## rock-salt yttrium monoselenide [#225], +2.4% (001) biaxial strain
DFT (LDA) results
computed band gap: 0.0 eV
observed: unstrained YSe (Fm-3m): band gap 0 eV (a metal, no gap)

## Cs3Rb5O4 [R3m]
DFT-r2SCAN results
remark: doubtful: it includes the strain energy of another functional's geometry
energy relative to the Cm order with 58% unlike pairs: -0.622 meV/atom

## Sr2ZrSnO6 [#38]
vdW-DF results
remark: doubtful: it includes the strain energy of another functional's geometry
formation energy: -2.9 eV/atom

## Pb2ZrTiO6 [P4mm], +0.75% uniaxial strain along [100]
DFT-PBEsol results
computed smallest direct gap: 1.991 eV

## MoVSi [#216]
DFT-PBEsol results
lowest optical phonon at the zone centre (negative if imaginary): 169.5 cm⁻¹

## Mn3PtO [#115], [110] axis strained by +1.6%, remaining dimensions unchanged
DFT-r2SCAN results
density of states within about 0.4 eV of the Fermi level: 0.387 states/eV per atom
largest spin moment on one atom: 4.112 μB
energy relative to the unstrained cell: 2.181 meV/atom
uniaxial stress, positive in tension: 3.247 GPa

## rutile SnO2 [P42/mnm]
PBE0 results
computed band gap: 3.1 eV
observed: band gap 3.5 eV (n-type electrode)

## tungsten mononitride [#186]
DFT-r2SCAN results
density of states within about 0.2 eV of the Fermi level: 0.657 states/eV per atom